Computed values

formula	symmetry	functional	mean atomic volume [Å³/atom]
AlIn3Ga4P6Sb2	Pm	DFT-r2SCAN	24
Ca₂PdO₄	Fd3̄m	N12	14
Zr₆Ni₂LiCu₃Al₆	P6̄	DFT-r2SCAN	16
PbHf₃O₇	P2₁/m	SevenNet-l3i5+D3(BJ) (machine-learned potential)	15
SrHg2In2	I4/mmm	PET-OMat-S (machine-learned potential)	29
Zr₂V₂C₃N	C2/m	PET-OMAD-S (machine-learned potential)	10
SrPbSTe	R3m	DFT-r2SCAN	32
Li₂Cu₂In₈As₃PS₈	Pm	DFT-r2SCAN	24